DFT results

Formula  Symmetry  Method  Calculated band gap [eV]  experimental value
MgTiNb2  Fm-3m  DFT-r2SCAN  0.00  -
GaBAs2  I-42d  r2SCANh  1.56  -
FeSi3  Pmmm  DFT-r2SCAN  0.00  -
Bi2 Cl1 In1 O2 S2  I4mm  r2SCAN+rVV10  1.03  -
AlPO4  P-4n2  DFT-HSE06  7.62  AlPO4 (phase not stated): optical gap 8.1 eV
Lu2 Mg1 N1 O5 Ta1  Pc  r2SCANh  4.97  -
K3Mg4Ga4(NO)F24·H2O  P1  DFT-HSE06  3.29  -
Ca1 Ga2 O5 Pt1  P21/m  DFT-r2SCAN  1.43  -
Cd1 Hf2 O5  Cmcm  DFT-HSE06  4.93  -
Ba1 Fe2 O4  Cmc21  r2SCAN+U  3.57  -
C1 K3 Na1 O3 S1 Se1  P31m  DFT-HSE06  2.89  -
MnCoGe4  I4/m  DFT-r2SCAN  0.00  -